Simulation summary

According to DFT (PBEsol), V_Al⁰ in LaAlGeO5 in C2/c (48-atom cell) has a calculated widest gap near the Fermi level of 2.600 eV and a calculated gap between filled and empty levels of 0.000 eV.
At the HISS level, a (101)-oriented Zr3Ir surface in I-42m (12.5 Å film) shows a work function of 3.83 eV.
According to DFT (LDA), a (100)-oriented Ag2ZnSiO4 surface in I-4 (4.9 Å film) has an electron affinity of 4.05 eV.
According to MS-B86bl, LaScZrPt2 in F222 has a volume of 23.1 Å³/atom.